DFT results

Q: What does TM give for the neutral Li_i defect in Hf2TiV2Se10 (P-3m1, no. 164) (45-atom cell, from the pure elements) (remark: doubtful: it includes the strain energy of another functional's geometry)?
A: The formation energy is -1.82 eV.

Task: estimate the r2SCAN+rVV10+SOC result for the neutral v_S defect in CaLaCuSSe2 (Cmcm, no. 63) (36-atom cell, from the pure elements) (remark: doubtful: it includes the strain energy of another functional's geometry).
Answer: formation energy 4.83 eV

Task: estimate the DFT-LDA result for the neutral v_In defect in MgIn2Se4 (Fd-3m, no. 227) (28-atom cell, from the pure elements) (remark: doubtful: it includes the strain energy of another functional's geometry).
Answer: formation energy 4.72 eV

Task: estimate the MACE-MPA-0 (machine-learned potential) result for the neutral v_Al defect in MnAuCuAl (F-43m, no. 216) (32-atom cell, from the pure elements).
Answer: formation energy 1.70 eV

Task: estimate the hybrid DFT (HSE06) result for a neutral Ba vacancy (site 1 of 3) in Ba3LaTi4O12 (P4/mmm) (40-atom cell, from the pure elements) (remark: doubtful: it includes the strain energy of another functional's geometry).
Answer: formation energy 2.78 eV

Task: estimate the optB88-vdW result for the neutral v_B defect in Hf2BTe (R-3m, no. 166) (28-atom cell, from the pure elements) (remark: doubtful: it includes the strain energy of another functional's geometry).
Answer: formation energy 2.87 eV

Q: What does MACE-MPA-0 (machine-learned potential) give for the neutral K_Zr defect in K2PbZrSe4 (P2/m, no. 10) (32-atom cell, from the pure elements)?
A: The formation energy is 3.15 eV.

Q: What does revTPSS give for the neutral v_Pt defect (7-fold site) in Nb4Pt5Ge5 (C2, no. 5) (28-atom cell, from the pure elements) (remark: doubtful: it includes the strain energy of another functional's geometry)?
A: The formation energy is 2.14 eV.